Simulation summary

Within HSE, Mg<sub>3</sub>Pd<sub>12</sub>Ga [P4/mmm] is found to have a density of states within about 0.4 eV of the Fermi level of 0.634 states/eV per atom.

A selenium-for-oxygen substitution in tetragonal rutile VO<sub>2</sub> (12.5% Se-doped) was studied in GGA-PBEsol (remark: doubtful: this method may have relaxed the cell to another structure than the given one), where its density of states within about 0.4 eV of the Fermi level equals 0.583 states/eV per atom, its spin polarisation near the Fermi level equals 35.04 %, its net spin moment of the cell equals 2.332 μB and its largest spin moment on one atom equals 1.018 μB.

Within DFT-LDA, an indium-for-silicon substitution (site 2 of 2) in Pd<sub>2</sub>Si [P31m] (substitution level 1/9) is found to have a density of states within about 0.4 eV of the Fermi level of 0.259 states/eV per atom.

A neutral boron interstitial in Ca<sub>2</sub>PdZn<sub>7</sub> [P-4m2] (cell size N<sub>atoms</sub> = 30) was studied in HSE, where its density of states within about 0.4 eV of the Fermi level equals 0.345 states/eV per atom.